{"formula": "CuCsSe₄", "sg": "P2₁2₁2₁", "case": "neutral selenium monovacancy (next to 1 Cu and 1 Se), 48-atom host supercell", "xc": "DFT (PBEsol)", "mean outward shift of the defect site's first shell of neighbours [Å]": 0.281, "largest shift of a host atom [Å]": 0.564}
{"formula": "MgCd2ZnS4", "sg": "R3m", "case": "neutral Cd vacancy (site 1 of 2), 32-atom cell", "xc": "r2SCAN meta-GGA", "mean outward shift of the defect site's first shell of neighbours [Å]": -0.129, "largest shift of a host atom [Å]": 0.187}